Calculated properties

| formula | system | theory | remark | result |
|---|---|---|---|---|
| amorphous 3:1:1 indium-gallium-zinc oxide | O atom (bonded to 2 In and 1 Ga; 3.60 Å from the defect) at interstitial H (charge -1; as H on metal; nearest metals In at 1.8 Å, In at 1.9 Å, In at 3.1 Å, In at 3.3 Å and Ga at 3.4 Å) | r²SCAN | not checked against measurements; a learned potential made the glass; usually not the lowest form at this charge; without the cell's charged background, about 0.2 eV higher per unit of positive charge; with the core hole its sign may differ | initial-state O 1s core-level shift (CLS) from the mean O binding energy in the defect-free film -0.18 eV; initial-state O 1s core-level binding energy shift relative to the same atom in the defect-free structure -0.01 eV |
| aqueous reaction of water with the Sc2O3 model cluster ScF2(H2O)-OSc(OH)2(H2O) that breaks the Sc–O bond | hydrolyzed in pure water, 3 more waters included explicitly | PBE0-D3(BJ)/SMD//B3LYP-D4 | this method missed its lab check; the change with temperature is unreliable; the metal has fewer neighbors than in many solids, so may react far more easily than its film; the metal may hold too few waters; ωB97M-V's barriers on metals are below measured ones; forms with a further bridge, which can be much lower, were left out | per-bond log10 TST rate (rate in s⁻¹) in water alone at T = 80 °C 6.7; per-bond log10 TST rate (rate in s⁻¹) in water alone at T = 160 °C 7.6 |